First-principles data

Calculations on a Ga-on-Al substitution (GaAl) in alpha-alumina [R-3c, rhombohedral] (charge +1, spin 1/2, about C1 symmetry, nucleus: Al with 6 O at 1.82 to 2.00 Å, 1.85 Å from the atom with the most spin) with r2SCAN on HSE06 geometries (remark: the isotropic part lacks core polarization) yield an isotropic component of the aluminum-27 hyperfine interaction of -21.3 MHz and a b(²⁷Al) = (A∥ − A_iso)/2 of 0.52 MHz.